Computed values

Crystal  System  Theory  Remark  Ionization energy (adiabatic) [eV]  Adiabatic EA with the anion optimized to a complex of weakly interacting fragments [eV]
gaseous Ni(NH3)  name: amminenickel  CCSD(T)//ωB97X-D3(BJ)  not checked against measurements; a ground state's spin is unsure  5.76  0.62